Calculated properties

Within r2SCAN + Boltzmann transport, ideal flat Al-terminated NiAl(100) surface in the CsCl-type phase, free of adsorbates (1×1 surface unit cell) (remark: this method missed its lab check on pure metals) is found to have a degree of diffuse electron scattering, 1 - p (0 when purely specular) of 0.025, a resistivity increase due to surface scattering times film thickness, per surface, for thick films of 0.29 μΩ cm nm, a complement of the specularity parameter, 1 - p, before structural relaxation (0 for specular scattering) of 0.021 and a thickness-normalized surface resistivity contribution, Δρ·t per surface, thick film, hypothetical perfectly diffuse surface of 11.37 μΩ cm nm. Within RPBE//rev-vdW-DF2, *CH3CHCH2 → *CH2CHCH2 + *H on CO*-precovered Rh(111), 9.9 CO* nm⁻² (periodic surface cell of 1.01 square nanometres) (remark: any barrier to entering the layer is left out) is found to have a transition-state energy relative to the gas-phase reactant of 2.08 eV. Within r2SCAN, Cu-site Sn in tetragonal CuAl2 in No. 140 (remark: not checked against measurements) is found to have an E_f − E_f,min for Sn sites, Cu-rich limit bounded by zero native defect formation energy of 2.01 eV, an E_f − E_f,min for Sn sites, Al-rich limit bounded by zero native defect formation energy of 0.68 eV and a formation energy relative to the most stable Sn site, at the midpoint of the chemical potential range of 1.35 eV. Within transition-state theory on RPBE//r2SCAN+rVV10, the reaction SiH2CH3* → SiH* + CH4(g) (elimination from an adsorbed fragment; the group's CH3 leaves with one of its own H atoms) at two bonded surface atoms (Ge-SiH2CH3 and Ge-H) on H-covered Ge(110) surface, apart from the reacting sites (1.36 nm² simulation cell) (remark: not checked against measurements) is found to have a log₁₀ of the first-order rate constant for crossing the barrier from the start of the path, in s⁻¹, at 300 °C of -9.2, a log₁₀ of the first-order rate constant for crossing the barrier from the start of the path, in s⁻¹, at 400 °C of -5.8 and a log₁₀ of the first-order rate constant for crossing the barrier from the start of the path, in s⁻¹, at 500 °C of -3.3. the gas-phase dissociation SiF3(OSiH3)⁺ → SiF3 + SiH3O⁺ (rearranged) was studied in ωB97M-V//ωB97X-D3(BJ) (remark: not checked against measurements), where its ΔE_diss(0 K) equals 1.11 eV. tetragonal BaZn2Sn2 in No. 129 (r2SCAN-relaxed structure) was studied in LAK, where its ⟨v_F⟩ equals 10.6 ×10⁵ m/s. Within rev-vdW-DF2, CCN adsorbed on the Ni/Si termination of NiSi(111) is found to have a shortest C–Si bond length between adsorbate and surface of 1.85 Å, a shortest C–Ni bond length between adsorbate and surface of 2.12 Å, a shortest N–Si bond length between adsorbate and surface of 1.75 Å, a shortest N–Ni bond length between adsorbate and surface of 1.99 Å, an intra-adsorbate C–C bond length of 1.42 Å and a d(C–N) in the adsorbate of 1.36 Å. TaB in Cmcm ((011) top surface, current along [100], single crystal with fully diffuse surfaces) was studied in r2SCAN + a Boltzmann size-effect model (remark: not checked against measurements; its bulk resistivity comes from a calculation that missed its lab check), where its 295 K resistivity of a square nanowire, 5 nm × 5 nm cross-section equals 60.0 μΩ cm, its 295 K resistivity of a square nanowire, 10 nm × 10 nm cross-section equals 35.7 μΩ cm and its 295 K resistivity of a square nanowire, 20 nm × 20 nm cross-section equals 23.3 μΩ cm. Within B2GP-PLYP-D3(BJ)//ωB97X-D3(BJ), the gas-phase dissociative ionization e⁻ + WO2(NMe2)2 → WO(NMe2)2 + O⁺ + 2 e⁻ (remark: not checked against measurements) is found to have a thermodynamic threshold energy at 0 K of 20.93 eV. Within ωB97M-V//ωB97X-D3(BJ), the gas-phase dissociative ionization e⁻ + HfCp2Br2 → HfCp2Br⁺ + Br + 2 e⁻ (remark: not checked against measurements) is found to have a thermodynamic threshold energy at 0 K of 9.80 eV. Within PBE0-D3(BJ), gaseous [ZnCl(SH)]2 is found to have a total dipole moment of 1.21 D, a HOMO level of -8.24 eV, a calculated HOMO–LUMO gap of 6.55 eV, a ZPE of 58.8 kJ mol⁻¹, a S⦵(298 K) of 435 J/(mol K) and a strongest infrared absorption peak, harmonic wavenumber of 415 cm⁻¹. Within r2SCAN on r2SCAN+rVV10 geometries, a C atom (bonded to 2 N, and to O of the surface) of intact adsorbed 1,3-dimethylimidazol-2-ylidene on O-precovered Ru(0001) (0.25 ML, hcp sites, 2×2) (surface coverage 0.99 nm⁻²) (remark: a bond of the surface opens) is found to have a ground-state Bader charge of C of 1.57 e, a Bader charge of C with the core hole (hole charge included) of 0.28 e and a Bader electrons gained by the adsorbate upon core-hole creation (overestimates the charge transfer) of 1.52. Within HSE06 on r2SCAN geometries, an O atom (neighbours Ga at 1.82 Å (which has 4 O), Ga at 1.86 Å (3 O), Zn at 1.99 Å (4 O); 2.97 Å from the defect) at an O vacancy holding one H (charge 0; as H on metal; the missing O was bonded to 1 In, 2 Ga and 1 Zn; nearest metals Ga at 1.7 Å, Ga at 1.9 Å, Zn at 1.9 Å, In at 2.6 Å and Ga at 3.2 Å) in amorphous In-Ga-Zn oxide (In:Ga:Zn = 1:3:6) (remark: not checked against measurements; a learned potential made the glass; this form is never the stable one in HSE06) is found to have a ¹⁷O isotropic hfcc of -45.6 MHz, a ¹⁷O hyperfine tensor eigenvalue closest to zero of -30.8 MHz, a ¹⁷O hyperfine coupling A_yy (intermediate-magnitude principal value) of -31.2 MHz and an oxygen-17 principal hyperfine parameter A of largest magnitude of -74.9 MHz. an N vacancy near the interface of Si4O5N2 on Si(001) (1.7 Å into the amorphous Si4O5N2 from interface 1, at a site bonded to 3 Si) was studied in TASK (remark: one site in one model; shallow levels aren't counted), where its charge state of lowest formation energy with E_F at the silicon valence band edge equals 1 e and its q at E_F = E_CBM of Si equals -1 e. Al(C2H5)F adsorbed on the Al/Co termination of CoAl(110) was studied in RPBE//rev-vdW-DF2 (remark: the same calculation in rev-vdW-DF2 missed its lab check), where its formation energy referenced to solid Al and gas-phase CH4, HF and H2 equals -0.74 eV. Si-site B neighboring Si-site B in α-quartz SiO2 (charge -1, spin 1/2, about C1 symmetry, nucleus: O with 1 B at 1.44 Å and 1 Si at 1.60 Å, 2.39 Å from the atom with the most spin) was studied in r2SCAN on HSE06 geometries, where its ¹⁷O NQCC equals -6.10 MHz and its Voronoi spin population of the atom equals 0.044 electrons. Within rev-vdW-DF2//r2SCAN+rVV10, the reaction Al(NMe2)* + 2 F* → Al vacancy + AlF2(NMe2)(g) at a top Al atom (originally bonded to 4 F and 2 O) on a-AlOF (restructured surface, 1.39 nm² supercell) (remark: not checked against measurements; one site of one small amorphous model) is found to have an energy change on desorption of the etch product of 4.77 eV. Within ωB97M-V//ωB97X-D3(BJ), gaseous Rh(PF3) (name: (trifluorophosphine)rhodium) is found to have a rhodium 4d content of the orbital vacated by vertical electron removal of 62 %, a rhodium 5s content of the orbital vacated by vertical electron removal of 22 %, a phosphorus 3s content of the orbital vacated by vertical electron removal of 6 %, a phosphorus 3p content of the orbital vacated by vertical electron removal of 5 % and a root-mean-square (RMS) radius of the orbital from which the electron is removed in vertical ionization of 1.5 Å. Within B2GP-PLYP-D3(BJ)//ωB97X-D3(BJ), gaseous NbI5 (name: niobium pentaiodide) (remark: not checked against measurements) is found to have an adiabatic ionization energy (rearranged cation) of 7.99 eV and an adiabatic electron affinity E_ea of 3.17 eV. Within r2SCAN+rVV10, MoO2Cl2 on clean amorphous InGaZnO4 (molecularly adsorbed at 0.86 per nm²) (remark: partly dissociated, with a bond stretched by over 18%; one small patch, and a learned potential made the glass; at best metastable, as a reacted form is lower in r2SCAN+rVV10) is found to have a surface deformation energy of 1.26 eV, a deformation energy of the adsorbate of 2.86 eV, an E_int between the deformed adsorbate and surface of -7.19 eV, an E_ads,nl (nonlocal dispersion part of the adsorption energy) of -0.53 eV, a ZPE change on adsorption of 0.04 eV and a maximum harmonic frequency of the adsorbate of 1032 cm⁻¹. Within RPBE on rescaled r2SCAN geometries, a free-standing 0.64 nm thick (001) film of TiSi2 in Fddd (with a the shortest axis and c the longest, 3 atomic layers, with 5.1 H atoms/nm² adsorbed in an ordered layer on the top face) (remark: this method missed its lab check on elements' work functions) is found to have a work function Φ averaged over both faces of 3.89 eV. Within ωB97M-V//ωB97X-D3(BJ), the reaction MoCl3Br2(g) + e⁻ → MoCl2Br2⁺(g) + Cl⁻(g) + e⁻ (remark: not checked against measurements) is found to have a thermodynamic threshold energy at 0 K of 6.88 eV. Within r2SCAN + Boltzmann transport with a constant mean free path, CaNi2Ge2 in I4/mmm (r2SCAN structure) (remark: this method missed its lab check; the bands' parts of the mean Hall coefficient nearly cancel, so unequal scattering could change even its sign) is found to have an ordinary Hall effect (OHE) coefficient in a weak a-axis magnetic field at 295 K (negative for electrons) of 0.234 ×10⁻¹⁰ m³/C, a low-field ordinary Hall coefficient R_H at 295 K for B ∥ c of 0.862 ×10⁻¹⁰ m³/C and an ordinary R_H at 295 K (low-field limit, directional average, negative if electron-like) of 0.443 ×10⁻¹⁰ m³/C. Within LDA on r2SCAN+rVV10 geometries, a shorted capacitor of polar (Pca21) Hf0.5Zr0.5O2 (001) between W(110) electrodes (8 cation planes thick, ordered alloy, bcc W strained to fit the film, abrupt single-domain model, polarization counted from cubic fluorite, with 1/6 O added for each outermost cation at its top interface, polarized toward the top interface) (remark: not checked against measurements; includes any change in the interface's reconstruction) is found to have an uncorrected reaction energy for adding oxygen to the stoichiometric interface from O2 at 0 K of -4.62 eV per O added. Mn2(CO)10 adsorbed on the hydroxylated α-Al2O3 (0001) surface (15.3 bridging OH nm⁻²) (molecularly adsorbed at 0.73 per nm²) was studied in r2SCAN+rVV10, where its Q_Bader(adsorbate), net equals -0.02 e and its adsorbate-induced shift of the vacuum level equals 0.10 eV. Within r2SCAN-D4//ωB97X-D3(BJ), the gas-phase dissociative ionization e⁻ + In(NEtMe)2 → In(NEtMe)⁺ + NEtMe + 2 e⁻ (remark: not checked against measurements) is found to have a thermodynamic threshold energy at 0 K of 7.40 eV. Within transition-state theory on ωB97M(2)//PBE0-D3(BJ), the gas-phase reaction Y(iPr-fmd)3 + NH3 → Y(NH2)(iPr-fmd)2 + HiPr-fmd (iPr-fmd: N,N'-diisopropylformamidinato) (remark: not checked against measurements; the saddle lies below the separated products; the barrier from the reactants' complex may be much higher) is found to have a log10 of the pseudo-first-order rate constant in s⁻¹ at 100 Pa of co-reactant and 200 °C of -2.5, a log10 of the pseudo-first-order rate constant in s⁻¹ at 100 Pa of co-reactant and 300 °C of 0.0 and a log10 of the pseudo-first-order rate constant in s⁻¹ at 100 Pa of co-reactant and 400 °C of 1.8. Within optB88-vdW//rev-vdW-DF2, CF* → C* + F* on Co(0001) (remark: the same calculation in rev-vdW-DF2 missed its lab check) is found to have an activation energy (E_a) relative to the adsorbed reactant state of 1.19 eV. C-doped anatase TiO2 (1 C replacing Ti per 8 f.u.) (stress-free, space group P1, the ideal anatase cell's axes a ≤ b) was studied in r2SCAN+rVV10 (remark: not checked against measurements; the cell is polar, so this may be a frozen ferroelectric's response; includes local shifts around the defects), where its ionic contribution to the polarization based on formal charges equals 32.0 μC cm⁻². Within HSE06, interstitial hydrogen in amorphous indium gallium zinc oxide (In:Ga:Zn = 3:1:2) (mean over samples, E_F = E_c, versus ½H2) (remark: a learned potential made the glass; the activation energy is too high, to judge by measurements) is found to have a sum of the lowest formation energy and the long-range migration barrier, charge +1 of -0.01 eV. Within ωB97M-V/C-PCM//B3LYP-D4, the aqueous cleavage of the Si-Si bond of Si(AsH2)(SiH3)(OH)-SiH3 (a cluster model of silicon with arsenic) by OH⁻ (3 additional explicit water molecules, 1 M etchant, associative mechanism) (remark: this method missed its lab check; the change with temperature is unreliable) is found to have a log₁₀(k_TST/s⁻¹) per bond (80 °C, [etchant] = 1 M) of 5.2. The etch step (*N)2(*NH)SiF + H2S(g) → (*N)2SiF(SH)···*NH2 (H2S adding across the Si-N back bond (to *NH)) on β-Si3N4(0001) with surface group densities of 6.0 nm⁻² for NH2 and 6.0 nm⁻² for NH (lateral cell size: 1.50 nm²) was studied in transition-state theory on HSE06-D3(BJ)//r2SCAN+rVV10 (remark: r2SCAN+rVV10 missed its lab check on barriers), where its log10(r/s⁻¹) for barrier crossing per vacant site from the gas at 1 Torr and 25 °C equals -17.6, its log10(r/s⁻¹) for barrier crossing per vacant site from the gas at 1 Torr and 250 °C equals -9.4, its log10(r/s⁻¹) for barrier crossing per vacant site from the gas at 1 Torr and 600 °C equals -5.0, its log10 k (k in s⁻¹, reaction from the adsorbed state, 25 °C) equals -12.8, its log10 k (k in s⁻¹, reaction from the adsorbed state, 250 °C) equals -2.8 and its log10 k (k in s⁻¹, reaction from the adsorbed state, 600 °C) equals 2.5.